Formula  Space group  Method  Remark  Energy of mixing from ZrN and NbN in the Fm-3m structure [meV/atom]
N₄NbZr₃  Pm-3m  HSE  doubtful: the cell and its end members may not have kept one structure  23.38